Simulation summary

We ran optB88-vdW//rev-vdW-DF2 on adsorbed Al(Me-amd)(CH3)2 on the (111) facet of Rh (Me-amd: N,N'-dimethylacetamidinate) (remark: the same calculation in rev-vdW-DF2 missed its lab check on binding energies; some starts fell apart, so it may be short-lived) and found that its G_ads (harmonic), 10 Pa, 400 °C is -0.12 eV. We ran r2SCAN+rVV10//rev-vdW-DF2 on Al(CH3CH(CH2)CH3)3 adsorbed on Al/Cu-terminated θ-CuAl2(101) (remark: the same calculation in rev-vdW-DF2 missed its lab check on binding energies; some starts fell apart, so it may be short-lived) and found that its G_ads (harmonic), 10 Pa, 200 °C is 0.22 eV, its G_ads (harmonic), 10 Pa, 300 °C is 0.50 eV and its G_ads (harmonic), 10 Pa, 400 °C is 0.78 eV.